monoclinic zirconia [P2$_{1}$/c, No. 14], (Ca$_{\mathrm{Zr}}$ + Cl$_{\mathrm{O}}$) complex, charge 0, spin 1/2, on the O site with 3 Zr at a mean 2.09 Å, about C1 symmetry, nucleus: Zr with 7 O at 2.05 to 2.25 Å, 4.5 Å from the atom with the most spin; r²SCAN on HSE06 geometries (remark: this charge is never the stable one); e²qQ/h (⁹¹Zr): -23.8 MHz; local spin population from Voronoi analysis: 0.004 electrons